Computed values

We ran r2SCAN+rVV10 on the (20-1) face of α-tetraarsenic tetrasulfide and found that its surface formation energy is 0.20 J/m².
When the (210) face of AlVMn2 (Fm-3m) is calculated with r²SCAN, the surface formation energy is 2.06 J/m².
When the (100) face of Bi3TiNd (Pbcm) is calculated with r2SCAN+rVV10, the surface formation energy is 1.09 J/m².
When the (001) face of FeNiLaCaO6 (Pc) is calculated with r²SCAN (remark: may be polar), the surface formation energy is 1.63 J/m².
We ran r²SCAN on the (122) face of Zn2Au4Y3 (Amm2) and found that its surface formation energy is 1.18 J/m².
We ran r²SCAN on the (001) face of W3CaO9 (Cmcm) and found that its surface formation energy is 1.07 J/m².
We ran r²SCAN on the (01-12) face of dolomite (calcium magnesium carbonate) and found that its surface formation energy is 0.74 J/m².
We ran r²SCAN on the (013) face of Fe11ReY (Imm2) and found that its surface formation energy is 2.35 J/m².
We ran r²SCAN on the (100) face of Ni3Ca5 (C2/m) (no spin) and found that its surface formation energy is 0.44 J/m².
When the (11-22) face of C14 Laves phase Tc2Sc is calculated with r²SCAN, the surface formation energy is 2.45 J/m².
We ran r²SCAN on the (112) face of beryllium selenate (I-4) and found that its surface formation energy is 0.57 J/m².
We ran r2SCAN+U on the (100) face of VMnCuO4 (Cmcm) and found that its surface formation energy is 0.67 J/m².